DFT results

At the r2SCAN meta-GGA level, TiTa2W2N3 (I4/mmm) shows a bulk modulus of 331 GPa.
According to r2SCAN meta-GGA, brownmillerite-type In2Sr2O5 has a bulk modulus of 110 GPa.